DFT results

| Formula | Space group | System | Method | Remark | Result |
|---|---|---|---|---|---|
| tetragonal Rh₂CoAl₄ | P4/mmm | Ir_Rh defect (site 1 of 2), 1 of 8 replaced | HISS | - | N(E) within ~0.4 eV of E_F 0.256 states/eV per atom |
| monoclinic Au₂Ag₈Zn | C2/m | - | HSE06 hybrid DFT | - | calculated E_g 0.00 eV |
| Pt4Cu5 | I4/mmm | (100) surface, 15.8 Å film | HISS | - | work function Φ 4.76 eV |
| tetragonal SrNiSn₂Ge | I4mm | neutral Ni_Ge defect, 25-atom simulation cell, with respect to the elemental phases | DFT (PBEsol) | - | formation energy 1.00 eV |
| Ni2Al5 | C2/c | - | DFT (PBEsol) | - | calculated E_g 0.00 eV |
| rock-salt InN | - | Pd_In defect, dopant: Pd, 6.25% | DFT (PBEsol) | - | N(E) within ~0.4 eV of E_F 0.171 states/eV per atom |
| tetragonal Ru₂RhAl₃ | P4/mmm | - | r2SCAN meta-GGA | - | cell length a 2.979 Å; cell parameter along the c axis 8.951 Å |
| rhombohedral CsReCl₆(112̄0) surface | R3̄ | film 4.7 angstroms in thickness | DFT (PBEsol) | - | electron affinity χ 5.92 eV |
| rhombohedral CrMn₃Te₈ | R3̄m | - | rVV10 | - | bulk modulus B 32 GPa |
| rock-salt PbSe | - | Hf_Pb defect, 1 of 16 replaced | DFT (PBEsol) | doubtful | substitution energy -0.55 eV |
| monoclinic TiPt₃Se₈ | P2/m | - | r2SCAN+rVV10 | - | N(E) within ~0.4 eV of E_F 0.264 states/eV per atom |
| GeTe2 | I-42d | (110) surface, 12.4 Å film | DFT-LDA | - | electron affinity χ 5.04 eV |